Calculated properties

Calculations on AlN(10-10), with one F on each top Al and one H on each top N, after adsorbing 6.5 HF per nm² (0.93 nm² cell) with r2SCAN+rVV10 (remark: a rebuilt layer, which a real surface needn't reach) yield a HOMO level of the slab's upper half relative to vacuum of -7.11 eV and a local LUMO energy in the slab's upper half (vacuum level as zero) of -2.56 eV.
Calculations on silanol-terminated alpha-quartz SiO₂ (0001) surface, 9.7 OH nm⁻², all geminal (cell area 1.44 nm²) with r2SCAN+rVV10 yield a HOMO level of the slab's upper half relative to vacuum of -8.38 eV and a local LUMO energy in the slab's upper half (vacuum level as zero) of -1.91 eV.
Calculations on a rearranged, initially bare monoclinic HfO₂(001) surface at an adsorbed HCl coverage of 0.9 nm⁻² (cell area 1.05 nm²) with HSE06//r2SCAN+rVV10 yield a HOMO level of the slab's upper half relative to vacuum of -8.52 eV and a local LUMO energy in the slab's upper half (vacuum level as zero) of -2.47 eV.
With r2SCAN+rVV10, we obtain for hydroxylated β-Ga₂O₃(010) (initially 5.8 terminal and 5.8 bridging OH/nm²) with 2.9 OH/nm² replaced by F (cell area 1.37 nm²) a HOMO level of the slab's upper half relative to vacuum of -7.64 eV and a local LUMO energy in the slab's upper half (vacuum level as zero) of -4.20 eV.